Calculated properties

We ran CHGNet 0.3.0 (machine-learned potential) on tetragonal Fe₅Sc₄Zr [P4/mmm] (at 6 GPa) and found that its volume per atom is 14 Å³/atom.
We ran SCAN+rVV10 on tetragonal Ba₄O₅Sr [I4/m] and found that its E_f is -2.9 eV per atom.
When YSn3 [P4/mmm] is calculated with MS1, the calculated band gap Eg is 0.0 eV.
When orthorhombic C₃CrTaZr [Imm2] is calculated with PBEsol+DMFT, the largest long-lived d-shell local moment in the paramagnetic state is 2.031 μ_B and the maximum equal-time d-shell moment is 2.619 μ_B.
We ran sX-LDA on monoclinic Hg₄SSeTe₂ [Cm] (on the lattice of Cd4Te2SSe) and found that its calculated band gap Eg is 0.0 eV.
When orthorhombic MoRu₂Si₃Zr₃ [Amm2] (-0.5% uniaxial strain along [001]) is calculated with SCAN, the calculated band gap Eg is 0.0 eV.
When orthorhombic Ge₂NiSi₂Ta₃ [Pmm2] is calculated with r2SCAN, the E_f is -0.1 eV per atom.
We ran r2SCAN on monoclinic Al₄As₇GaIn₃Sb [Pm] (+2.4% biaxial strain in the (100) plane) and found that its energy relative to the unstrained structure is 10.07 meV per atom and its average of the two in-plane principal stresses (tension taken as positive) is 2.584 GPa.
We ran PBEsol on monoclinic Al₅InSb₆ [Pm] (+0.5% biaxial strain in the (001) plane) and found that its directionally averaged hole effective mass (harmonic mean) is 0.159 m_e, its energy relative to the unstrained structure is 0.551 meV per atom and its average of the two in-plane principal stresses (tension taken as positive) is 0.566 GPa.
We ran PBEsol on CaSF [C2/m] and found that its E_f is -2.6 eV per atom.
We ran PET-OMat-S (machine-learned potential) on TiIrCuIn [F-43m] and found that its E_f is -0.3 eV per atom.
We ran LDA on trigonal Co₃CuIn₂ [P3m1] (at 4.5 GPa) and found that its total magnetic moment per atom is 0.7 μB/atom.
When tetragonal MnNi₂Pt [P4/mmm] is calculated with WC, the total magnetic moment per atom is 1.1 μB/atom.
When monoclinic GaGdRh [C2/m] is calculated with PBEsol, the E_f is -0.8 eV per atom.
We ran LDA on monoclinic Cl₆MnRh [C2] (spins 120° spiral) and found that its total magnetic moment per atom is 0.0 μB/atom.
When monoclinic Ba₄I₂PbSe [P2/m] (-3% biaxial strain in the (001) plane) is calculated with r2SCAN, the lattice constant a is 8.265 angstrom, the lattice parameter b is 4.855 angstrom, the c lattice constant is 9.038 angstrom, the mass per unit volume is 5.258 g/cm^3, the average nearest-neighbor distance ⟨dNN⟩ is 3.407 angstrom and the shortest center-to-vertex distance in the Pb coordination polyhedron is 3.326 angstrom.